uncovered monoclinic HfO₂ (001), etch step Cl2(g) → Cl (on 1 Hf and 1 O) + Cl (on 2 Hf), with the surface's Hf-O formed, and Hf-O parted (Cl2 breaking its Cl-Cl bond), 1.06 nm² supercell by r²SCAN+rVV10 (remark: the saddle covers only a later part of the step; the saddle may be that of another motion; the surface is metastable, as it has a lower form) → zero-point vibrational energy correction to the reaction barrier from the path's starting geometry -0.01 eV, ΔZPE of the transition state relative to the separated reactants 0.01 eV
H-precovered Ge₀.₈₇₅Sn₀.₁₂₅(001)-(2×1), reaction site excepted, under −1.9% epitaxial strain to match Ge, reaction Si2H6(g) → SiH3* + SiH3* (dissociative adsorption) at the two atoms of one dimer (bare Ge and bare Ge), 2.56 nm² supercell by r²SCAN+rVV10 (remark: one random arrangement of the alloy) → ΔZPE‡ (transition state minus adsorbed state) 0.02 eV, ZPE(TS) − ZPE(separated reactants) 0.04 eV, zero-point energy correction to the adsorption energy before reaction 0.02 eV, zero-point vibrational contribution to the energy of reaction, with the separated reactants as the zero of energy and the product as the final state 0.04 eV
α-cristobalite SiO₂(101) with a single-silanol density of 4.9 nm⁻², reaction O-AlMeCl* + N2H4 → O-AlCl(NHNH2)* + CH4 (co-reactant's ligand exchange; following O-H* + AlMe2Cl → O-AlMeCl* + CH4; the grafted Al is bonded to one O and one OH of the surface), cell area 1.63 nm² by r²SCAN+rVV10 → zero-point correction to the barrier height measured from the adsorbed reactants -0.10 eV, ΔZPE (separated reactants → transition state) -0.02 eV, ΔZPVE from isolated reactants to isolated products -0.03 eV
otherwise bare Ge(001)-(2×1) strained −1.5% in plane, reaction GeH3* → GeH2* + H* (decomposition of an adsorbed fragment; the group's H moves to a surface Ge atom that is three or more bonds from its site) at the two atoms of one dimer (Ge-GeH3 and Ge-H), 2.48 nm² supercell by r²SCAN+rVV10 → ΔZPE‡ -0.09 eV
(1̄11) HfF₄ surface, ligand transfer F* + Si(CH3)4 → CH3* + SiF(CH3)3, which hands CH3 to a top Hf atom (originally bonded to 6 F), 1.78 nm² supercell by r²SCAN+rVV10 → zero-point energy correction to the activation barrier, relative to the adsorbed state -0.03 eV, ΔZPE of the transition state relative to the separated reactants 0.00 eV, zero-point correction to the adsorption energy before reaction 0.03 eV, reaction ZPE change, ΔZPE_rxn (separated products minus separated reactants) -0.05 eV
unpassivated NiO(100) surface, etch step SF4(g) → F (on 1 Ni) + SF3 (on 2 Ni and 1 O), with the surface's Ni-O parted (SF4 breaking its S-F bond), 1.38 nm² supercell by r²SCAN+rVV10 (remark: no Hubbard U; the path starts from an adduct; the saddle covers only a later part of the step) → zero-point energy correction to the activation barrier, relative to the adsorbed state 0.00 eV
bare (101̄0)-oriented wurtzite ZnO surface, etch step CH2F2(g) → CH2F (on 1 O and 1 Zn) + F (on 1 Zn), with the surface's Zn-O formed, and Zn-O parted (CH2F2 breaking its C-F bond), cell area 1.34 nm² by r²SCAN+rVV10 → ΔZPE‡ (relative to the adsorbed state) -0.05 eV, ΔZPE (separated reactants → TS) -0.02 eV, ZPE correction to the reactant adsorption energy 0.04 eV, zero-point energy difference, product minus isolated reactants -0.01 eV
GaAs(110) (clean surface), etch step *GaCl + Cl2(g) → *GaCl-Cl + Cl (on 1 As), where Cl is shared with Ga (Cl2 splitting its Cl-Cl bond; once the site has reacted with 1 Cl2), cell area 1.35 nm² by r²SCAN+rVV10 (remark: the molecule first splits at other atoms; the saddle covers only a later part of the step) → zero-point correction to the activation barrier (from the start of the path) -0.01 eV, ΔZPE (separated reactants → TS) 0.02 eV
H-covered Si(110) with one adatom bound to each topmost Si, etch step (*Si)(*SiH)2SiF + HF(g) + HF(g) → (*SiH)2SiF2 + *SiH + HF(g) (HF breaking the Si-Si back bond, with a second HF as the proton's relay), cell area 1.25 nm² by r²SCAN+rVV10 (remark: the relay never takes the proton) → ΔZPE‡ (relative to the adsorbed state) -0.10 eV, ΔZPE (separated reactants → TS) 0.04 eV
bare Pd(111), reaction N2H4 → NHNH2* + H* (dissociative adsorption), 1.05 nm² cell by r²SCAN+rVV10 (remark: r2SCAN+rVV10's magnetism here may be an artefact) → ΔZPE‡ (transition state minus adsorbed state) -0.23 eV, ZPE(TS) − ZPE(separated reactants) -0.16 eV, zero-point energy correction to the adsorption energy before reaction 0.07 eV, zero-point vibrational contribution to the energy of reaction, with the separated reactants as the zero of energy and the product as the final state -0.10 eV
fluorinated anatase TiO₂(001) (F_term = 4.7 nm⁻²), etch step HBr(g) → Br (on 1 Ti) + H (on 1 O), with the surface's Ti-F formed (HBr splitting its H-Br bond, starting over Ti and O), 1.28 nm² supercell by r²SCAN+rVV10 (remark: the saddle covers only a later part of the step) → zero-point energy correction to the activation barrier, relative to the adsorbed state -0.04 eV, ΔZPE of the transition state relative to the separated reactants -0.01 eV
β-Si₃N₄(0001) surface with 6.0 NH₂ groups and 6.0 NH groups per nm², etch step (*N)2(*NH)Ti(NH2) + HF(g) → (*N)2(*NH)TiF + NH3(g) (HF replacing NH2; Ti in place of the reacting Si atom), cell area 1.50 nm² by r²SCAN+rVV10 (remark: the saddle covers only a later part of the step) → zero-point correction to the activation barrier (from the start of the path) -0.02 eV, ΔZPE (separated reactants → TS) 0.17 eV
(001) SnF₄ surface, ligand transfer F* + Ga(CH3)3 → CH3* + GaF(CH3)2, which hands CH3 to a top Sn atom (originally bonded to 6 F), 1.65 nm² supercell by r²SCAN+rVV10 (remark: its electronic state is in doubt) → zero-point energy correction to the activation barrier, relative to the adsorbed state 0.04 eV, zero-point correction to the adsorption energy before reaction 0.04 eV
θ-TaN(0001), with a full layer of NH in the places of the next N, reaction N-TaCl4* + H → N-TaCl3* + HCl (ligand's removal by a hydrogen atom; following N-H* + TaCl5 → N-TaCl4* + HCl; the grafted Ta is bonded to one N of the surface), 0.89 nm² cell by r²SCAN+rVV10 → ΔZPE‡ (transition state minus adsorbed state) 0.01 eV
OH-terminated β-Ga₂O₃(010) with 5.8 terminal OH/nm² plus 5.8 bridging OH/nm², reaction O-H* + Ga(tBu)3 → O-Ga(tBu)2* + isobutane (first ligand exchange), 1.37 nm² supercell by r²SCAN+rVV10 → ΔZPE‡ (transition state minus adsorbed state) -0.13 eV, ZPE(TS) − ZPE(separated reactants) -0.10 eV, zero-point energy correction to the adsorption energy before reaction 0.03 eV, difference in zero-point energy between the separated products and the separated reactants (products minus reactants) 0.02 eV
fluorine-terminated bixbyite-type In₂O₃(111) with a F surface density of 3.4 nm⁻², ligand transfer F* + HCl → Cl* + HF, which hands Cl to a top In atom (originally bonded to 3 O and 3 F), 1.78 nm² supercell by r²SCAN+rVV10 (remark: the reagent may bind far more strongly at the surface's O) → zero-point energy correction to the activation barrier, relative to the adsorbed state -0.01 eV, zero-point correction to the adsorption energy before reaction 0.04 eV